With HSE06 hybrid DFT, we obtain for a neutral Ta-on-Ir antisite in TaIrCu4 (F-43m) (24-atom cell) a mean density of states in a window of roughly ±0.4 eV centred on EF of 0.476 states/eV per atom.
Calculations on a Pb dopant on an Al site in monoclinic zirconium aluminum carbide Zr₆AlC₄ (P2₁/m, No. 11) (1 out of 4) with r2SCAN+SOC yield a mean density of states in a window of roughly ±0.4 eV centred on EF of 0.328 states/eV per atom.
Calculations on RbCuFCl2 (I4/mcm) with r2SCAN meta-GGA yield a mean density of states in a window of roughly ±0.4 eV centred on EF of 0.217 states/eV per atom.
With optPBE-vdW, we obtain for tetragonal silver copper tin sulfide Ag₂CuSnS₄ (I4̄, No. 82) a mean density of states in a window of roughly ±0.4 eV centred on EF of 0.574 states/eV per atom.
Calculations on tetragonal La1 O1 P1 Ti1 (P4/nmm, No. 129) with mBEEF yield a mean density of states in a window of roughly ±0.4 eV centred on EF of 0.450 states/eV per atom.
With r2SCAN meta-GGA, we obtain for a neutral Pd vacancy (site 2 of 5) in Pd12Zn3Bi (P4/mmm) (32-atom cell) a mean density of states in a window of roughly ±0.4 eV centred on EF of 0.737 states/eV per atom.
With rMS-RPBEl, we obtain for an O dopant on a H site (1-fold site) in cubic calcium rhodium hydride Ca₄Rh₃H₁₂ (Im3̄m, No. 229) (1 out of 24) a mean density of states in a window of roughly ±0.4 eV centred on EF of 0.095 states/eV per atom.
Calculations on a neutral vacant Fe site (site 1 of 3) in tetragonal Fe₃PtAl₄ intermetallic (P4/mmm, No. 123) (simulation box of 32 atoms) with v2-sregTM yield a mean density of states in a window of roughly ±0.4 eV centred on EF of 0.714 states/eV per atom, a spin polarization near the Fermi level of -33.29 % and a maximum site-projected spin moment of 1.512 μB.
With HSE06 hybrid DFT, we obtain for neutral N at an interstitial site in tetragonal niobium vanadium boride NbVB (I4/mmm, No. 139) (simulation box of 30 atoms) a mean density of states in a window of roughly ±0.4 eV centred on EF of 0.273 states/eV per atom.
With DFT (PBEsol), we obtain for an Ag dopant on an In site in tetragonal ytterbium indium germanide Yb₂InGe₂ (P4/mbm, No. 127) (1 out of 6) (remark: doubtful: two programs disagree under PBEsol) a mean density of states in a window of roughly ±0.4 eV centred on EF of 4.596 states/eV per atom.
Calculations on a neutral vacant Ag site (next to 10 Ag and 2 Al) in monoclinic Ag₇Al intermetallic (C2/m, No. 12) (simulation box of 32 atoms) with DFT (PBEsol) yield a mean density of states in a window of roughly ±0.4 eV centred on EF of 0.289 states/eV per atom.
Calculations on neutral O at an interstitial site in tetragonal Ca₂Zn₂In intermetallic (P4/mbm, No. 127) (simulation box of 30 atoms) with HSE06 hybrid DFT yield a mean density of states in a window of roughly ±0.4 eV centred on EF of 0.421 states/eV per atom.
With DFT (PBEsol), we obtain for hexagonal C2 P1 Sn1 Ti4 (P6̄m2, No. 187) a mean density of states in a window of roughly ±0.4 eV centred on EF of 0.401 states/eV per atom.
Calculations on monoclinic As2 Ba1 Sb1 (C2/m, No. 12) with HSEsol yield a mean density of states in a window of roughly ±0.4 eV centred on EF of 0.050 states/eV per atom.
Calculations on IrPt2Ni9 (P4/mmm) with DFT (PBEsol) yield a mean density of states in a window of roughly ±0.4 eV centred on EF of 1.589 states/eV per atom, a spin polarization near the Fermi level of -34.93 % and a maximum site-projected spin moment of 0.653 μB.
With DFT (PBEsol), we obtain for an Au dopant on a Rh site (site 2 of 3) in orthorhombic strontium rhodium indium arsenide Sr₂Rh₄InAs₃ (C222, No. 21) (1 out of 12) a mean density of states in a window of roughly ±0.4 eV centred on EF of 0.611 states/eV per atom.
With DFT (PBEsol), we obtain for a Zn dopant on a Hg site in rhombohedral mercury chromium fluoride HgCrF₆ (R3̄, No. 148) (1 out of 4) a mean density of states in a window of roughly ±0.4 eV centred on EF of 0.489 states/eV per atom, a spin polarization near the Fermi level of 100 %, a M_tot per cell of 8 μB and a maximum site-projected spin moment of 1.712 μB.
Calculations on orthorhombic Al2 Bi8 In1 Pb1 Sr4 (Pmm2, No. 25) with TM yield a mean density of states in a window of roughly ±0.4 eV centred on EF of 0.470 states/eV per atom.
Calculations on Sb substituting for Pt in fluorite-type PtAl2 (Fm-3m) (1 in 16) with HSE03 yield a mean density of states in a window of roughly ±0.4 eV centred on EF of 0.323 states/eV per atom.
Calculations on a neutral In antisite on the Se site (3-fold site) in tetragonal indium selenide In₅Se₈ (I4̄m2, No. 119) (simulation box of 26 atoms) with HSE06 hybrid DFT yield a mean density of states in a window of roughly ±0.4 eV centred on EF of 0.153 states/eV per atom.
With rVV10, we obtain for a neutral vacant Ti site (next to 5 C and 1 N) in tetragonal C1 N1 Nb1 Ti1 (P4mm, No. 99) (simulation box of 32 atoms) a mean density of states in a window of roughly ±0.4 eV centred on EF of 0.362 states/eV per atom.
Calculations on a neutral O vacancy (site 1 of 2) in Zr2O (P-31m) (27-atom cell) with r2SCAN+SOC (remark: doubtful: the average over energy may be far from the value at the Fermi level itself, and can even change the other way) yield a mean density of states in a window of roughly ±0.4 eV centred on EF of 0.468 states/eV per atom.
With DFT (PBEsol), we obtain for orthorhombic HfPd₈Al₂ intermetallic (Immm, No. 71) a mean density of states in a window of roughly ±0.4 eV centred on EF of 0.348 states/eV per atom.
Calculations on an Y dopant on a Eu site in cubic EuPt₄In intermetallic (F4̄3m, No. 216) (1 out of 4) with r2SCAN meta-GGA yield a mean density of states in a window of roughly ±0.4 eV centred on EF of 1.149 states/eV per atom, a spin polarization near the Fermi level of 67.05 %, a M_tot per cell of 19.93 μB and a maximum site-projected spin moment of 6.378 μB.